First-principles data

At the perturbation theory (r2SCAN) level, rock-salt magnesium sulfide (space group No. 225) shows an electronic permittivity, as AMSET was given it of 4.9. According to perturbation theory (r2SCAN), ZnIn2GeN4 (space group No. 31) (temperature: 900, bands: hse06, carriers: electrons, doping: 19) has an electronic permittivity, as AMSET was given it of 6.7. At the perturbation theory (r2SCAN) level, Mg3TeSe2 (space group No. 9) shows an electronic permittivity, as AMSET was given it of 4.5. According to perturbation theory (r2SCAN), MgZnS2 (space group Pna21) (temperature: 600, bands: hse06, carriers: holes, doping: 19) has an electronic permittivity, as AMSET was given it of 4.5. At the perturbation theory (r2SCAN) level, LaVN3 (space group No. 14) (temperature: 900, bands: hse06, carriers: electrons, doping: 19) shows an electronic permittivity, as AMSET was given it of 7.3. At the perturbation theory (r2SCAN) level, Zn3Al2Te6 (space group No. 146) shows an electronic permittivity, as AMSET was given it of 7.4. According to perturbation theory (r2SCAN), Mg4TeSe2S (space group No. 115) has an electronic permittivity, as AMSET was given it of 4.4. At the perturbation theory (r2SCAN) level, Ga4GeSb2Te (space group No. 82) (temperature: 900, bands: hse06, carriers: electrons, doping: 19) shows an electronic permittivity, as AMSET was given it of 14.5. At the perturbation theory (r2SCAN) level, In4Se3S (space group No. 186) shows an electronic permittivity, as AMSET was given it of 6.5. According to perturbation theory (r2SCAN+U), mercurous tungstate (Hg2WO4) (space group No. 15) (temperature: 900, bands: hse06, carriers: holes, doping: 19) has an electronic permittivity, as AMSET was given it of 5.6. At the perturbation theory (r2SCAN) level, Tl2Hg3Te4 (space group No. 15) shows an electronic permittivity, as AMSET was given it of 13.1. At the perturbation theory (r2SCAN) level, Bi2Te2S (space group No. 166) (temperature: 600, bands: hse06, carriers: electrons, doping: 19) shows an electronic permittivity, as AMSET was given it of 17.7. According to perturbation theory (r2SCAN), ilmenite cadmium metastannate (space group No. 148) has an electronic permittivity, as AMSET was given it of 4.3. At the perturbation theory (r2SCAN) level, CdSiN2 (space group No. 33) shows an electronic permittivity, as AMSET was given it of 5.3. At the perturbation theory (r2SCAN) level, AgZn2AlSe4 (space group I-42m) shows an electronic permittivity, as AMSET was given it of 6.3. At the perturbation theory (r2SCAN) level, tetradymite-type Bi2Te2Se shows an electronic permittivity, as AMSET was given it of 19.8. According to perturbation theory (r2SCAN), CsAgCl4 (space group No. 15) has an electronic permittivity, as AMSET was given it of 4.2. At the perturbation theory (r2SCAN) level, tin selenohypodiphosphate (Sn2P2Se6) (space group No. 14) shows an electronic permittivity, as AMSET was given it of 10.0. At the perturbation theory (r2SCAN+U) level, Cu2Mg3(AsO4)4 (space group No. 1) shows an electronic permittivity, as AMSET was given it of 4.3. At the perturbation theory (r2SCAN) level, HgZn2Te3 (space group No. 44) (temperature: 600, bands: hse06, carriers: holes, doping: 19) shows an electronic permittivity, as AMSET was given it of 9.4. According to perturbation theory (r2SCAN), AgMg2GaSe4 (space group No. 121) has an electronic permittivity, as AMSET was given it of 5.5. At the perturbation theory (r2SCAN) level, Cd5OS4 (space group No. 82) (temperature: 600, bands: hse06, carriers: electrons, doping: 19) shows an electronic permittivity, as AMSET was given it of 5.7. At the perturbation theory (r2SCAN) level, AgZnGaSe3 (space group No. 20) (temperature: 900, bands: hse06, carriers: electrons, doping: 19) shows an electronic permittivity, as AMSET was given it of 7.4. According to perturbation theory (r2SCAN), GaAlAsP (space group No. 160) (temperature: 600, bands: hse06, carriers: holes, doping: 19) has an electronic permittivity, as AMSET was given it of 9.0. At the perturbation theory (r2SCAN) level, molybdenum diselenide (MoSe2) (space group No. 160) shows an electronic permittivity, as AMSET was given it of 13.0. At the perturbation theory (r2SCAN) level, SiS (space group Cmc21) shows an electronic permittivity, as AMSET was given it of 7.1. According to perturbation theory (r2SCAN), CuPt-ordered Ga2AsP (space group No. 160) has an electronic permittivity, as AMSET was given it of 10.2. At the perturbation theory (r2SCAN) level, Rh2Sn3S3 (space group No. 148) shows an electronic permittivity, as AMSET was given it of 14.6. According to perturbation theory (r2SCAN), BaCu2GeS4 (space group P3121) has an electronic permittivity, as AMSET was given it of 7.0. At the perturbation theory (r2SCAN) level, Sr4BiNTe (space group No. 107) shows an electronic permittivity, as AMSET was given it of 7.2. At the perturbation theory (r2SCAN) level, bismuth diselenide (BiSe2) (space group No. 12) shows an electronic permittivity, as AMSET was given it of 15.0. According to perturbation theory (r2SCAN), LiCaN (space group No. 62) has an electronic permittivity, as AMSET was given it of 5.3.